Calculated properties

Compound & Symmetry & System & Functional & Remark & Surface energy σ [J/m^2] & measured \\
\hline
wurtzite aluminum nitride(10-10) surface & P6_3mc & 8.1 Å thick & DFT-PBE & - & 2.1 & - \\
niobium monocarbide(1 1 0) surface & F-43m & 6.8 Å thick & PW91 & doubtful: it includes the strain energy of another functional's geometry & 1.9 & NbC (Fm-3m): mean surface energy = 2.35 J/m² \\
SrGeTeS6(11-20) surface & P312 & 9.5 Å thick & DFT-PBEsol & doubtful: it includes the strain energy of another functional's geometry & -0.1 & - \\
scandia(0001) surface & P-3m1 & 11.1 Å thick & DFT-PBE & doubtful: it includes the strain energy of another functional's geometry & 0.4 & - \\
ordered PbS0.5Se0.5(1 0 0) surface & P4/nmm & 8.6 Å thick & PET-OMat-S (machine-learned potential) & - & 0.2 & - \\
RhCo(11-20) surface & P-6m2 & 7.9 Å thick & DFT-PBEsol & - & 2.7 & - \\
CuPt-ordered InAlP2 & R3m & (11-20) surface, 4.0 Å film & DFT-PBE & - & 0.5 & - \\
ordered Hf0.5Zr0.5O2(0 0 1) surface & P2_1 & 5.2 Å thick & MACE-MPA-0 (machine-learned potential) & - & 2.0 & - \\
MgCdZnO3(0 1 0) surface & Cm & 6.6 Å thick & DFT-PBE & doubtful: it includes the strain energy of another functional's geometry & 1.0 & - \\
epsilon-iron monosilicide(0 0 1) surface & - & 11.1 Å thick & DFT-PBE & doubtful: it includes the strain energy of another functional's geometry & 2.3 & - \\
Pd4Se(0 0 1) surface & P-42_1c & 8.5 Å thick & DFT-r2SCAN & - & 1.3 & - \\
CaBi2(0 0 1) surface & Cmcm & 4.5 Å thick & DFT-r2SCAN & - & 0.5 & - \\
MgAl2 & Cmmm & (010) surface, 6.3 Å film & DFT-PBE & - & 0.8 & - \\
NaCl-type scandium monocarbide(0 0 1) surface & - & 9.3 Å thick & DFT-PBEsol & - & 1.5 & - \\
Zr2TiN3(0 0 1) surface & I4/mmm & 6.8 Å thick & DFT-PBEsol & doubtful: it includes the strain energy of another functional's geometry & 1.4 & - \\
Sc2AlN3(0 0 1) surface & C2/m & 11.8 Å thick & DFT-r2SCAN & - & 2.2 & - \\